DFT results

tetragonal Ba2 Pd1 in I4/mmm by phonons alone in r²SCAN, at 300 K -> electron mean free path λ at 300 K (r2SCAN) 4.6 nm
hexagonal B1 P2 Tc3 Ti3 in P-62m by phonons alone in r²SCAN, at 300 K -> electron mean free path λ at 300 K (r2SCAN) 15.2 nm
hexagonal Hg3 Rb1 in P6_3/mmc by phonons alone in r²SCAN, at 300 K -> electron mean free path λ at 300 K (r2SCAN) 3.6 nm
tetragonal As1 Li1 Sb1 Y1 in P4/nmm by phonons alone in r²SCAN, at 300 K -> electron mean free path λ at 300 K (r2SCAN) 29.9 nm
hexagonal Li1 Sc1 Si1 in P-62m by phonons alone in r²SCAN, at 300 K -> electron mean free path λ at 300 K (r2SCAN) 19.6 nm
tetragonal Ga3 Zr1 in I4/mmm by phonons alone in r²SCAN, at 300 K -> electron mean free path λ at 300 K (r2SCAN) 11.8 nm
tetragonal Ac1 K1 Nb2 O6 in P4/mmm by phonons alone in r²SCAN, at 300 K -> electron mean free path λ at 300 K (r2SCAN) 7.5 nm
orthorhombic Be1 Cu2 K1 S3 in Pmm2 by phonons alone in r²SCAN, at 300 K -> electron mean free path λ at 300 K (r2SCAN) 3.2 nm
hexagonal Be1 C1 Th1 in P6_3/mmc by phonons alone in r²SCAN, at 300 K -> electron mean free path λ at 300 K (r2SCAN) 19.1 nm
trigonal Pt1 Se1 Te1 in P3m1 by phonons alone in r²SCAN, at 300 K -> electron mean free path λ at 300 K (r2SCAN) 9.5 nm
MAX-phase Hf2SnN by phonons alone in r²SCAN, at 300 K -> electron mean free path λ at 300 K (r2SCAN) 6.9 nm
hexagonal Ir1 Li3 Pd2 in P-6m2 by phonons alone in r²SCAN, at 300 K -> electron mean free path λ at 300 K (r2SCAN) 23.8 nm